Calculated properties

Within r²SCAN+rVV10, Cu5Se3 (Pmmn) is found to have a volume of 16.8 A^3/atom.